Q: What does ωB97X-D3(BJ) give for the metathesis reaction PtH(CH3)(CO)2 + SiH4 → PtH2(CO)2 + SiH3CH3 in the gas phase?
A: The Pt-H distance (new bond in the first product) is 1.60 Å, the Pt-H Mayer bond order (new bond in the first product) is 0.85, the Hirshfeld charge on the Pt in the first product is 0.11 e, the Si-C distance (new bond in the second product) is 1.87 Å, the Si-C Mayer bond order (new bond in the second product) is 1.10 and the Hirshfeld charge on the Si in the second product is 0.31 e.